Computed values

1. YSc$_{2}$Ga$_{2}$N$_{5}$ in R3m, rhombohedral: MACE-MPA-0 (machine-learned potential) volume per atom 11.4 Å³/atom